| crystal | symmetry | method | remark | excess enthalpy over a mechanical mixture of Fm-3m Ba2CdIn and Fm-3m Ba2NaIn [meV per atom] |
|---|---|---|---|---|
| Ba6NaCd2In3 | Immm | HISS | doubtful: it includes the strain energy of another functional's geometry | -6.176 |
| Ba6Na2CdIn3 | Immm | HISS | doubtful: it includes the strain energy of another functional's geometry | -5.213 |